Computed values

Compound; Space group; System; Functional; Result
LiFeAs; -; (100) film, about 8 Å thick, with Ag for the outermost Li; PBE; "mean distance to the nearest neighbour 2.441 Å; height between the outermost atoms 6.099 Å; distance from a replaced site to the nearest atom of the rest of the film 2.658 Å"
Ti2WSi5Ge; C2; -; PET-OMAD-S (machine-learned potential); "shear modulus (Hill average) 113.9 GPa; Young's modulus (Hill average) 275.8 GPa; highest zone-centre vibration of the computed cell 397.0 cm⁻¹; energy of mixing from Ti2WGe6 and Ti2WSi6 in the C222 structure 14.76 meV/atom; Poisson's ratio (Hill average) 0.210; longitudinal speed of sound in a polycrystal 6.881 km/s"